As₄P in Cm, antimony atom occupying an arsenic lattice site (site 3 of 8), 1 in 24 by PBE+D3(BJ) => substitutional energy 0.2 eV
ordered ZnS₀.₄Se₀.₄Te₀.₂ in Imm2 by MACE-MPA-0 (machine-learned potential) (remark: without LO-TO splitting) => maximum zone-center phonon frequency (no LO-TO splitting) 280 1/cm
GeTiO₃ in R-3 by LDA (remark: doubtful: it includes the strain energy of another functional's geometry) => ΔHf -2.6 eV atom⁻¹
ZrTiN in Cmmm, (010)-oriented surface, 7.7 Å film by PBE => WF 3.4 eV
NiCO3 in R-3c, N substituting for O, 16.7% N by PBE (remark: not the ground state) => a-axis length 4.594 Å, cell length c 14.73 Å, mean dopant–nearest-neighbour distance 1.310 Å, atomic volume change ΔΩ/Ω0 -3.002 %
2H-tungsten ditelluride by rev-vdW-DF2 => ΔHf 0.0 eV atom⁻¹; vs lab value: WTe2 (Pmn21): formation enthalpy = -38 kJ/mol (single crystal, 298.15 K, fluorine combustion calorimetry)
NaMo3S3 in P63/m by LDA (remark: doubtful: it includes the strain energy of another functional's geometry) => ΔHf -0.8 eV atom⁻¹
Ga₃PAsSb in Imm2, (100)-oriented surface, 10.1 Å film by HSEsol => E_vac − E_VBM 5.1 eV
ordered Ta₀.₅Nb₀.₅WSe₃S in Pm by PBE+D3(BJ) => ΔHf -0.8 eV atom⁻¹
Ti₃CN₂ in P-3m1, (10-10)-oriented surface, 5.2 Å film by LDA => electronic density of states near the Fermi level (within about 0.2 eV) 0.505 states/eV per atom
indium monotelluride, two-dimensional structure by PBEsol => E_vac − E_VBM 5.0 eV
Y2Re2AlSb in Amm2, (010) surface, 6.3 Å film by r²SCAN => WF 3.8 eV